ωB97X-D3(BJ) run on gas-phase ligand exchange ScCp2Cl + Si2H6 → ScHCp2 + SiH3SiH2Cl finished: d(Sc–H) of the new bond in the first product = 1.82 Å, Sc–H Mayer bond order in the first product (new bond) = 0.96, Hirshfeld stockholder charge on the first product's scandium atom = 0.40 e, interatomic distance R(Si-Cl) of the newly created bond in the second product = 2.06 Å, Mayer bond index for the Si-Cl bond formed in the second product = 1.11, reaction-site Si charge in product 2 (Hirshfeld partitioning) = 0.25 e